Q: What does r2SCAN give for O-site H (H_O) in a low-density amorphous InGaZnO4 model (4.75 g/cm³) (charge: 0, H–In bonds: 1.86 Å and 2.02 Å, nearest O to H: 2.77 Å) (remark: a learned potential made the glass)?
A: The Bader charge of the hydrogen atom is -0.46 e.

Task: estimate the r2SCAN result for an O vacancy occupied by a single H atom in amorphous In-Ga-Zn-O (In:Ga:Zn = 2:1:3) (charge: 0, H–In bonds: 1.93 Å and 2.00 Å, nearest O to H: 2.54 Å) (remark: a learned potential made the glass).
Answer: Bader charge of the hydrogen atom -0.48 e

Task: estimate the r2SCAN result for H interstitial in amorphous In-Ga-Zn-O (In:Ga:Zn = 1:3:6) (0 charge state, H coordinated by three Zn (1.76, 1.81, 2.11 Å) and 2.32 Å from the closest O) (remark: a learned potential made the glass).
Answer: Bader charge of the hydrogen atom -0.28 e